Crystal & Symmetry & System & Method & Remark & Result \\
\hline
lead zirconate titanate 50/50 & Pmm2, No. 25 & -1% (001) biaxial strain & r2SCAN & - & distance from oxygen to the furthest atom in its first coordination sphere 2.105 Å \\
MgZn6O7 & Cm, No. 8 & +1% (001) biaxial strain & PBE & - & distance from oxygen to the furthest atom in its first coordination sphere 2.016 Å; strain component in the direction normal to (001) -1.268 % \\
lithium metatitanate & C2/c, No. 15 & -0.8% (001) biaxial strain & PBE & - & distance from oxygen to the furthest atom in its first coordination sphere 2.298 Å; strain component in the direction normal to (001) 0.312 % \\
GeSi3O8 & P321, No. 150 & -1% (0001) biaxial strain & PBEsol & doubtful & distance from oxygen to the furthest atom in its first coordination sphere 1.755 Å \\
strontium hafnium oxide & Imma, No. 74 & +3% (001) biaxial strain & PBE & - & distance from oxygen to the furthest atom in its first coordination sphere 2.151 Å; strain component in the direction normal to (001) -1.936 % \\
ScPb2NbO6 & Amm2 & - & r2SCAN & - & distance from oxygen to the furthest atom in its first coordination sphere 2.385 Å \\
TaNbO5 & P21/m, No. 11 & -1.5% (001) biaxial strain & PBEsol & - & distance from oxygen to the furthest atom in its first coordination sphere 2.223 Å; strain component in the direction normal to (001) 1.247 % \\
In2Au2O3S3 & C2, No. 5 & +1% (100) biaxial strain & PBEsol & - & distance from oxygen to the furthest atom in its first coordination sphere 2.239 Å; strain component in the direction normal to (100) -1.076 % \\